A neutral missing Tl atom (v$_{\mathrm{Tl}}$) in LiTl$_2$FeF$_6$ (space group #225) (40-atom cell) was studied in PBEsol, where its largest local spin magnetic moment μ$_{spin}$ equals 3.807 μB.
Within rev-vdW-DF2, V$_3$Cr$_3$Pd$_2$ (space group #155) is found to have a largest local spin magnetic moment μ$_{spin}$ of 0.000 μB.
Within HISS, Na6CrFeSi2C2O14 (space group Pm) (remark: not the ground state) is found to have a largest local spin magnetic moment μ$_{spin}$ of 4.188 μB and a mixing energy relative to Na$_3$CrSiCO$_7$ and Na$_3$FeSiCO$_7$ in the P21/m structure of 0.520 meV/atom.
A sheet of Ca2MnI6 (space group R-3) (1 layer) was studied in r2SCAN+rVV10, where its largest local spin magnetic moment μ$_{spin}$ equals 4.656 μB.
a VBiO$_3$(100) slab (space group #62) (8.4 Å film) was studied in HSE12, where its largest local spin magnetic moment μ$_{spin}$ equals 1.673 μB.
Within PBEsol+U, monoclinic BaCoTe₂O₈ (space group C2/m) is found to have a largest local spin magnetic moment μ$_{spin}$ of 2.725 μB.
A neutral missing Ir atom (v$_{\mathrm{Ir}}$) (site 2 of 3) in K$_3$Ir$_2$O$_6$ (space group #148) (44-atom cell) was studied in HSE06 (remark: doubtful: differences from other cells or methods may come from unequal k-meshes, smearings or other settings), where its largest local spin magnetic moment μ$_{spin}$ equals 1.121 μB.
ScCoCuIn (space group #216) was studied in PBEsol (remark: doubtful), where its largest local spin magnetic moment μ$_{spin}$ equals 0.194 μB.
A Nb substitutional on Te (Nb$_{\mathrm{Te}}$) in Fr$_4$TeO$_5$ (space group #79) (1 in 4) was studied in r2SCAN+D3(BJ)-ATM (remark: doubtful: the cell's symmetry or starting geometry may have kept it from a lower structure), where its largest local spin magnetic moment μ$_{spin}$ equals 0.258 μB.
Within PBEsol, a neutral missing Gd atom (v$_{\mathrm{Gd}}$) in KGdPdO$_3$ (space group #12) (36-atom cell) (remark: doubtful) is found to have a largest local spin magnetic moment μ$_{spin}$ of 6.845 μB.
The (11-20) surface of NiPtO3 (space group R-3) (10.3 Å film) was studied in PBEsol (remark: not the ground state), where its largest local spin magnetic moment μ$_{spin}$ equals 1.221 μB.
MnAgIn$_2$Se$_2$S$_2$ (space group #42) was studied in HSE06, where its largest local spin magnetic moment μ$_{spin}$ equals 4.362 μB.
Within r2SCAN, NiGaAlO$_4$ (space group #74) (remark: not the ground state) is found to have a largest local spin magnetic moment μ$_{spin}$ of 1.660 μB.
a Ta$_2$VO$_6$(010) slab (space group #12) (3.7 Å film) was studied in HSE06, where its largest local spin magnetic moment μ$_{spin}$ equals 2.326 μB.
LiSrCrF$_6$ (space group #149) was studied in r2SCAN, where its largest local spin magnetic moment μ$_{spin}$ equals 2.849 μB.
NiSO$_4$ (space group #63) was studied in PBEsol+U (remark: not the ground state), where its largest local spin magnetic moment μ$_{spin}$ equals 1.809 μB. Measurements on it find an ordered moment of 2.1 μB (CrVO4 type, for Ni, neutron diffraction).
Within HSE06, a CrTi$_2$Te$_4$(110) slab (space group #12) (3.6 Å film) is found to have a largest local spin magnetic moment μ$_{spin}$ of 3.915 μB.
The (001) face of ferberite (FeWO$_4$) (9.8 Å film) was studied in r2SCAN, where its largest local spin magnetic moment μ$_{spin}$ equals 3.532 μB.
Rb4K2Fe2O5 (space group Cm) was studied in r2SCAN, where its largest local spin magnetic moment μ$_{spin}$ equals 3.254 μB.
Within rMS-RPBEl, LuVO$_3$ perovskite is found to have a largest local spin magnetic moment μ$_{spin}$ of 1.853 μB. Measurements on LuVO3 (Pnma) find an ordered moment of 1.18 μB (distorted perovskite, for V, 4.2 K, neutron diffraction).
Within r2SCAN, a LaNiO$_6$I(11$\bar{2}$0) slab (space group #149) (7.8 Å film) is found to have a largest local spin magnetic moment μ$_{spin}$ of 0.867 μB.
A Re substitutional on W (Re$_{\mathrm{W}}$) in Ba$_3$W$_2$O$_9$ (space group #167) (1 in 4) was studied in r2SCAN (remark: doubtful: differences from other cells or methods may come from unequal k-meshes, smearings or other settings), where its largest local spin magnetic moment μ$_{spin}$ equals 0.421 μB.
Within PBEsol, a Fe$_4$PtNi$_3$(11$\bar{2}$0) slab (space group #160) (5.1 Å film) (remark: doubtful: the cells may differ in a second way, such as a distortion that only some of them made, so their differences needn't come from the stated change) is found to have a largest local spin magnetic moment μ$_{spin}$ of 3.003 μB.
Within WC, a MgMnF$_4$(110) slab (space group #15) (9.2 Å film) is found to have a largest local spin magnetic moment μ$_{spin}$ of 4.663 μB.